Computed values

We ran RPBE//rev-vdW-DF2 on the CH₃NCH₂CHN(CH₂)CH₃* fragmentation step giving CH₃NCH₂CH* + CH₃NCH₂* on a NiSi(111) slab with an Ni/Si mixed termination (remark: not checked against measurements) and found that its reaction energy E_rxn, non-interacting separate adsorbates is -1.52 eV.
We ran rev-vdW-DF2 on CH₃NCO(ads) → CH₃N(ads) + CO(ads) on Ru(101̄1) (remark: not checked against measurements) and found that its reaction energy E_rxn, non-interacting separate adsorbates is -1.25 eV.
We ran optB88-vdW//r²SCAN+rVV10 on the reaction aniline → C6H7N(H)* (in which the surface's O-H bond parts, with what it took from the surface in brackets) on amorphous WO₃, OH coverage 4.1 nm⁻² (native WOx model) (slab cell with a surface area of 1.46 nm²) (remark: not checked against measurements; one patch of a glass that a learned potential made) and found that its reaction energy from the separated reactants to the adsorbed products is -1.45 eV.
When CHCCCCH(ads) → CHCCC(ads) + CH(ads) on Mo(110) is calculated with optB88-vdW//rev-vdW-DF2 (remark: not checked against measurements), the reaction energy E_rxn, non-interacting separate adsorbates is -0.76 eV.
When the CHCHCH* fragmentation step giving C₂H₂* + CH* on an IrAl(110) slab with an Al/Ir mixed termination is calculated with r²SCAN+rVV10//rev-vdW-DF2 (remark: not checked against measurements), the reaction energy E_rxn, non-interacting separate adsorbates is 0.02 eV.
When the reaction O-H* + O-Hf(NEtMe)3* → (O)2Hf(NEtMe)2* + HNEtMe (later ligand exchange; following O-H* + Hf(NEtMe)4 → O-Hf(NEtMe)3* + HNEtMe; the grafted Hf is bonded to two O of the surface) on amorphous InGaZnO₄ surface with an OH density of 6.9 nm⁻² (lateral cell area of 1.16 nm²) is calculated with HSE06-D3(BJ)//r²SCAN+rVV10 (remark: not checked against measurements; one patch of a glass that a learned potential made), the reaction energy to infinitely separated products (best site among those sampled) is 1.00 eV.
When the reaction SiH3Cl(g) → SiH3* + Cl* (dissociative adsorption) at two neighbouring atoms of a step's edge (bare Si and bare Si) on otherwise H-terminated 4H-SiC(0001̄) with bilayer steps (lateral cell area of 2.62 nm²) is calculated with r²SCAN+rVV10 (remark: not checked against measurements; a structure isn't fully relaxed; its electronic state is in doubt), the reaction energy with the separated reactants as the zero of energy, to the product is -3.11 eV.
We ran ωB97M-V//r²SCAN+rVV10 on the reaction [C5H9O2]* + MoO2Cl2 → Cl* + [C5H9O2]MoO2Cl at a full inhibitor layer of pivalic acid (bound by tBuCOOH + OH* → C5H9O2* + H2O; 3.6 per nm²), less one molecule per cell, on amorphous Al₂O₃ surface with an OH density of 7.2 nm⁻² (slab cell with a surface area of 1.11 nm²) (remark: not checked against measurements; one patch of a glass that a learned potential made; the slab has a lower form) and found that its overall reaction energy, separated reactants to separated products is 1.15 eV.
When Si₃H₈* → SiH₃SiH₂SiH₂* + H* on Si-terminated tetragonal MoSi₂(112) with 16.9 preadsorbed Si atoms/nm² (lateral cell area: 1.24 nm²) is calculated with r²SCAN+rVV10//rev-vdW-DF2 (remark: not checked against measurements; the surface itself rearranges; the layer rearranges into a lower form than its reference; the layer has a lower arrangement that the search missed), the reaction energy E_rxn, non-interacting separate adsorbates is -1.52 eV.
When the surface reaction SiH₃SiH₂SiH₂_ads → SiH₂SiH₂_ads + SiH₃_ads on tetragonal WSi₂(112), Si termination is calculated with RPBE//rev-vdW-DF2 (remark: not checked against measurements), the reaction energy E_rxn, non-interacting separate adsorbates is -1.00 eV.
We ran optB88-vdW//rev-vdW-DF2 on the reaction Al(C2H5)(hfac)* → Al(C2H5)* + hfac* on Al-terminated θ-CuAl2(001) (hfac: hexafluoroacetylacetonate) (remark: this method puts whole depositions too far uphill; the surface itself rearranges) and found that its reaction energy E_rxn, non-interacting separate adsorbates is 0.39 eV.
When the reaction SiMe3(NHSiMe3) → SiMe3* + NHSiMe3* (SiMe3(NHSiMe3) = hexamethyldisilazane) on clean TiN(100) (slab cell with a surface area of 1.16 nm²) is calculated with optB88-vdW//r²SCAN+rVV10 (remark: not checked against measurements), the reaction energy from the separated reactants to the adsorbed products is -0.77 eV.
We ran rev-vdW-DF2 on the surface reaction CpAl(CH₃CH(CH₂)CH₃)2(ads) → CpAl(CH₃CH(CH₂)CH₃)(ads) + CH₃CH(CH₂)CH₃(ads) on Al/Co-terminated CoAl(110) (remark: this method puts whole depositions too far uphill; the program warned about an electronic state) and found that its reaction energy E_rxn, non-interacting separate adsorbates is -0.56 eV.
When the reaction N-H* + hexyne → N-(hexyne·H)* (hexyne = 3-hexyne) on β-Si₃N₄(0001) with surface group densities of 6.0 nm⁻² (OH) and 6.0 nm⁻² (NH) (slab cell with a surface area of 1.50 nm²) is calculated with optB88-vdW//r²SCAN+rVV10 (remark: not checked against measurements; the slab has a lower form), the reaction energy from the separated reactants to the adsorbed products is -0.42 eV.
When *CHC + *O → *C2 + *OH on Co(0001) is calculated with r²SCAN+rVV10//rev-vdW-DF2 (remark: not checked against measurements), the reaction energy E_rxn, non-interacting separate adsorbates is 0.47 eV.
We ran rev-vdW-DF2//r²SCAN+rVV10 on the reaction O-H* + HfCpCl3 → O-HfCl3* + CpH (HfCpCl3 = trichloro(cyclopentadienyl)hafnium) on amorphous Ta₂O₅ surface with an OH density of 4.7 nm⁻² (slab cell with a surface area of 1.27 nm²) (remark: not checked against measurements; one patch of a glass that a learned potential made; other bonds change too; the slab has a lower form) and found that its reaction energy from the separated reactants to the adsorbed products is -0.97 eV, its overall reaction energy, separated reactants to separated products is -0.55 eV and its E_des of the gaseous product is 0.42 eV.
We ran r²SCAN+rVV10//rev-vdW-DF2 on the reaction NH* + O* → OH* + N* on Ir(111) (remark: not checked against measurements) and found that its reaction energy E_rxn, non-interacting separate adsorbates is 0.43 eV.
We ran rev-vdW-DF2//r²SCAN+rVV10 on the ligand transfer F* + Si(CH3)4 → CH3* + SiF(CH3)3, which hands CH3 to a top Hf atom (originally bonded to 5 F and 3 O) on fluorinated monoclinic HfO₂(1̄11) surface at a F coverage of 18.3 nm⁻² (A = 1.31 nm² per surface cell) (remark: not checked against measurements; other bonds change too; the product has a lower form; the starting site has a lower form; the surface is metastable, as it has a lower form) and found that its overall reaction energy, separated reactants to separated products is 1.48 eV and its desorption energy of the volatile product is 0.90 eV.
When the reaction [CH3O3S]* + HfCl4 → Cl* + [CH3O3S]HfCl3 at a full inhibitor layer of methanesulfonic acid (bound by MeSO3H + OH* → CH3SO3* + H2O; 3.4 per nm²), less one molecule per cell, on amorphous SiO₂ surface with an OH density of 4.1 nm⁻² (slab cell with a surface area of 1.45 nm²) is calculated with rev-vdW-DF2//r²SCAN+rVV10 (remark: not checked against measurements; one patch of a glass that a learned potential made; the slab has a lower form), the reaction energy from the separated reactants to the adsorbed products is -0.55 eV.
When *CH₃CNCH₃ + *O → *CH₃NCCH₂ + *OH on Cu(111) is calculated with RPBE//rev-vdW-DF2 (remark: not checked against measurements), the reaction energy E_rxn, non-interacting separate adsorbates is 0.47 eV.
When the reaction CH3NH2* → CH3* + NH2* on Si/Ti-terminated C54-TiSi2(131) (axes a < b < c) is calculated with optB88-vdW//rev-vdW-DF2 (remark: not checked against measurements), the reaction energy E_rxn, non-interacting separate adsorbates is -0.40 eV.
When SiCl₂CH₃* → CH₃* + SiCl₂* on Si-terminated IrSi(011) (lattice parameters b < a < c) is calculated with r²SCAN+rVV10//rev-vdW-DF2 (remark: not checked against measurements), the reaction energy E_rxn, non-interacting separate adsorbates is -0.47 eV.
We ran optB88-vdW//rev-vdW-DF2 on *Rh(CH₂CHCHCH) → *Rh + *CH₂CHCHCH on Rh(111) (remark: this method puts whole depositions too far uphill) and found that its reaction energy E_rxn, non-interacting separate adsorbates is 0.24 eV.
When the formation of CH₂* and O* from HCHO* on the Mo/N-terminated β-Mo₂N(001) slab is calculated with optB88-vdW//rev-vdW-DF2 (remark: not checked against measurements), the reaction energy E_rxn, non-interacting separate adsorbates is -0.47 eV.
When the reaction H* + H* → H2(g) (recombinative desorption) at the two atoms of the upper terrace's last dimer (Ge-H and Ge-H) on otherwise clean Si(001)-(2×1) with rebonded SB step edges (lateral cell area of 4.73 nm²) is calculated with HSE06-D3(BJ)//r²SCAN+rVV10 (remark: not checked against measurements; a structure isn't fully relaxed; the steps were kept buckled, though a level form with spins is lower in some methods), the energy of reaction to the separated products is 1.26 eV, the reaction energy with products still adsorbed is 1.17 eV and the desorption energy of the gas-phase product is 0.09 eV.
When the reaction Si-H + H2 → Si-H + H2 of one molecule with one Si-H bond in H₁₂Si₁₀₈ model of a-Si:H with 10% H (lowest among the bonds of this kind examined) is calculated with rev-vdW-DF2 on r²SCAN+rVV10 geometries (remark: the same calculation in r2SCAN+rVV10 missed its lab check on reaction energies; a learned potential made the glass; some cells of the glass have a lower form; an exchange, so it measures only a rearrangement of the glass), the reaction energy ΔE (from the isolated molecule and bare glass, byproduct released as gas, negative if favorable) is 0.00 eV.
When the reaction SiCl2I* → SiClI* + Cl* on Ni-terminated δ-Ni2Si(100) (axes b < a < c) is calculated with rev-vdW-DF2 (remark: not checked against measurements; a bond is so stretched that an adsorbate may be little more than its pieces; an adsorbate has partly split), the reaction energy E_rxn, non-interacting separate adsorbates is -0.25 eV.
When the reaction Ni(CH2CHCH2)(Cp)* → Ni(cyclo[CCHCHCHCH])(CH2CHCH2)* + H* on Al/Ni-terminated NiAl(110) precovered with 3.2 I per nm² (lateral cell area: 0.94 nm²) is calculated with optB88-vdW//rev-vdW-DF2 (remark: this method puts whole depositions too far uphill; the layer rearranges into a higher form than its reference, and a lower one may exist), the reaction energy E_rxn, non-interacting separate adsorbates is -0.32 eV.
We ran r²SCAN+rVV10 on the reaction Si-N + HF → Si-F + H-N of one molecule with one Si-N bond in vitreous Si₂N₂O (lowest among the bonds of this kind examined) (remark: this method missed its lab check on reaction energies; a learned potential made the glass; the attacked bond doesn't fully break) and found that its reaction energy ΔE referenced to the isolated molecule and the bare glass, negative if favorable is -1.53 eV.
When the reaction 2 N (adatoms) → N2(g) (desorption of a group V dimer) at two adatoms in neighbouring hollows (bare N and bare N) on clean GaN(0001) with N adatoms, strained by +1.5% in its plane (not counting the cost of moving one adatom there from the 2×2 pattern, 1.08 nm² cell) is calculated with HSE06-D3(BJ)//r²SCAN+rVV10 (remark: not checked against measurements), the energy of reaction to the separated products is 0.12 eV.
When *C₂H₅ + *O → *C₂H₄ + *OH on Pt(111) is calculated with optB88-vdW//rev-vdW-DF2 (remark: not checked against measurements), the reaction energy E_rxn, non-interacting separate adsorbates is -0.21 eV.
We ran optB88-vdW//rev-vdW-DF2 on *Si₃H₈ → *SiH₃SiH₂ + *SiH₃ on the Si-terminated (111) facet of CoSi₂ (remark: not checked against measurements; an adsorbed state has a lower form, perhaps behind a barrier; a bond is so stretched that an adsorbate may be little more than its pieces) and found that its reaction energy E_rxn, non-interacting separate adsorbates is -1.42 eV.